DFT results

DFT-LDA run on IrK2O4 [C2/m] (remark: doubtful: it includes the strain energy of another functional's geometry) finished: energy of formation = -1.5 eV/atom
r²SCAN run on ZnNi3Y2Ge4 [P-4m2], In(Zn) defect, 1/4 substitution finished: lattice constant a = 4.059 Å, lattice constant c = 9.984 Å, mean distance from the doped site to its 4 nearest neighbours = 2.613 Å, change in volume per atom = 1.373 %
HSE run on In2RhMg [Cmcm], (001) surface plane, 8.4 Å thick film finished: work function = 3.7 eV
r²SCAN+D3(BJ) run on RuTa2 [P4/mmm] finished: volume = 16 Å³/atom
HSE run on Ca4H7F [P-43m] finished: density = 1.929 g/cm³, mean distance to the nearest neighbour = 2.351 Å, lattice constant a = 5.434 Å, mean distance from F to its 4 nearest neighbours = 2.348 Å, mean distance from H to its 4 nearest neighbours = 2.354 Å
GGA-PBEsol run on CoNi2Cu [R-3m] finished: density of states within about 0.2 eV of the Fermi level = 1.063 states/eV per atom, mean Fermi velocity = 3.156 10⁵ m/s, spin polarisation near the Fermi level = -66.94 %, shear modulus (Hill average) = 97.63 GPa, Young's modulus (Hill average) = 254.4 GPa, elastic constant C11 = 384.3 GPa
vdW-DF-cx run on Cd2Hg3ZnS6 [P3m1], neutral Hg vacancy (site 2 of 3), 48-atom cell, from the pure elements (remark: doubtful: it includes the strain energy of another functional's geometry) finished: defect formation energy = 2.9 eV
MACE-MPA-0 (machine-learned potential) run on NbTiC [R3m], neutral Ti(i) defect, relative to the pure elements, supercell of 24 atoms finished: defect formation energy = 4.3 eV
r²SCAN run on Sc4CN [C2/m], (010) surface plane, 9.7 Å thick film finished: work function = 3.1 eV
HSE run on SrSbO2Cl [Cmcm], (100) surface, 8.5 Å film finished: surface energy = 0.7 J/m2
r²SCAN run on ordered NbAs0.25P0.75 [Pmm2], neutral Va(Nb) defect (site 6 of 6), relative to the pure elements, supercell of 32 atoms finished: defect formation energy = 4.6 eV
GGA-PBEsol run on Y5C [R-3m] finished: density of states within about 0.4 eV of the Fermi level = 1.165 states/eV per atom
LDA+SOC run on ordered Cu5Hg2Al0.5Ga0.5 [Cmmm] finished: volume = 13 Å³/atom
HSE run on FeBi2TiO6 [R3], neutral Va(Bi) defect (site 2 of 2), 30-atom simulation cell finished: mean outward shift of the defect site's first shell of neighbours = 0.275 Å, largest shift of a host atom = 0.335 Å
r²SCAN run on RbSn2Cl5 [I4/mcm] finished: lattice constant a = 8.089 Å, lattice constant c = 14.37 Å
HISS run on Cs2CaClI3 [Immm], (010) surface, 12.1 Å film finished: calculated band gap = 5.2 eV
HSE06+D3 run on InSb5Te9 [Cm], sheet, 1 layer (remark: doubtful) finished: ionization energy = 5.2 eV
r²SCAN+D4 run on BiAu2Mg [P4/mmm], (110) surface plane, 9.7 Å thick film (remark: doubtful: it includes the strain energy of another functional's geometry) finished: surface energy = 0.7 J/m2
r²SCAN run on La2AgZn3Ga4 [P-4m2], neutral Zn vacancy (4-fold site), 30-atom cell, from the pure elements finished: defect formation energy = 1.8 eV
PET-OMAD-S (machine-learned potential) run on HgCu2SiSe4 [I-42m], neutral Si(Cu) defect, relative to the pure elements, supercell of 32 atoms finished: defect formation energy = 1.7 eV
GFN1-xTB (tight binding) run on ordered Sn0.5Si1.5GeC [P3m1], neutral Va(Si) defect (site 6 of 6), 48-atom simulation cell finished: density of states within about 0.4 eV of the Fermi level = 0.124 states/eV per atom
r²SCAN run on VTa2C2Si [I4mm], neutral Va(Ta) defect (5-fold site), relative to the pure elements, supercell of 30 atoms finished: defect formation energy = 4.7 eV
HSE run on VTa4C5 [I4/mmm], N(C) defect (next to 6 Ta), 1/25 substitution (remark: doubtful: the cells may differ in a second way, such as a distortion that only some of them made, so their differences needn't come from the stated change) finished: density of states within about 0.4 eV of the Fermi level = 0.316 states/eV per atom
HSE run on CaSr8 [I4/mmm], (110) surface plane, 17.6 Å thick film finished: density of states within about 0.2 eV of the Fermi level = 1.108 states/eV per atom